monoclinic SnGeO$_4$(001) (space group No. 14) (5.1 Å slab) was studied in GGA-PBE, where its calculated band gap E$_g$ equals 1.06 eV. Within vdW-DF2, orthorhombic IrPtGeSi (space group No. 31) is found to have a calculated band gap E$_g$ of 0.00 eV.